Simulation summary

We ran r2SCAN+rVV10 on (001)-oriented polar orthorhombic Hf0.5Zr0.5O2 (space group Pca2_1) between short-circuited zirconium-terminated ZrN(111) electrodes (8 cation planes thick, ordered alloy, rock-salt ZrN strained to fit the film, abrupt single-domain model, polarization counted from cubic fluorite, planes counted from the interface that the polarization points away from) (remark: not checked against measurements; the electrode is strained by up to 6.7%) and found that its DOS at the Fermi level in cation layer 1 is 0.13 per eV per cation, its DOS at the Fermi level in cation layer 2 is 0.012 per eV per cation, its DOS at the Fermi level in cation layer 3 is 0.0013 per eV per cation, its DOS at the Fermi level in cation layer 4 is 0.0014 per eV per cation, its DOS at the Fermi level in cation layer 5 is 0.0074 per eV per cation and its DOS at the Fermi level in cation layer 6 is 0.069 per eV per cation.